First-principles data

Within HISS, Cu substituting for Co (Cu_Co) (site 1 of 2) in Co3B2O6 in Pnnm, no. 58 (1 in every 12 substituted) (remark: not the ground state) is found to have a calculated largest Eg near the Fermi energy of 3.890 eV, a calculated energy gap between occupied and unoccupied states of 3.890 eV, a total magnetic moment per cell of 34 μB and a maximum atom-resolved spin moment of 2.731 μB.